Computed values

When stepped Ir(211) with one Ir atom at a depth of 2.2 Å replaced by In is calculated with rev-vdW-DF2 (remark: this method missed its lab check on pure metals), the formation energy of substitutional In at the Ir site relative to InH3(g) − 3/2 H2(g) and Ir(s) is -1.69 eV and the E_segr from a like site at 4.6 Å depth to this site (negative if exothermic) is -0.42 eV.
We ran RPBE on rescaled rev-vdW-DF2 geometries on Sn in place of one Ru atom 3.0 Å below the Ru(10-10) surface (remark: the same calculation in rev-vdW-DF2 missed its lab check on pure metals) and found that its ΔE_sub for host + α-Sn(s) → Sn-substituted host + Ru(s) is 1.01 eV and its E_segr from a like site at 4.6 Å depth to this site (negative if exothermic) is 0.15 eV.
We ran RPBE on rescaled rev-vdW-DF2 geometries on Cl in place of one Si atom 0.3 Å below the Ni/Si-terminated NiSi(111) surface (axes b < a < c, Cl relaxes off the site) (remark: the same calculation in rev-vdW-DF2 missed its lab check on pure metals) and found that its substitutional formation energy E_f (μ_Cl from gaseous HCl minus 1/2 H2, μ_Si from bulk solid Si) is 0.32 eV and its E_segr from a like site at 4.9 Å depth to this site (negative if exothermic) is -3.18 eV.
When Al/Sc-terminated Al3Sc(111) with one Al atom 4.9 Å below the surface replaced by As is calculated with RPBE on rescaled rev-vdW-DF2 geometries (remark: the same calculation in rev-vdW-DF2 missed its lab check on pure metals), the formation energy of substitutional As at the Al site relative to AsH3(g) − 3/2 H2(g) and Al(s) is -0.33 eV.